First-principles data

Formula  Space group  Theory  Magnetic moment per atom [Bohr magnetons per atom]
Li3NpBr8  C2/m  r2SCAN+rVV10  0.0
Na3Cu2SbO6  C2/m  DFT-r2SCAN  0.0
ScCo2Ge  Fm-3m  DFT-r2SCAN  0.0
Sr5IrSnN2  P4/mmm  r2SCAN+rVV10  0.0
FrHgF4  C2/c  DFT-r2SCAN  0.0
KUPuBr6  P-31c  r2SCAN+U  1.0
EuPtAl2Ge  I4mm  DFT-r2SCAN  0.0
Mn2Co4GaSn  R-3m  DFT-r2SCAN  1.2